Calculated properties

r2SCAN+U run on MgVSiO4 (space group P4122) finished: calculated E_g = 3.12 eV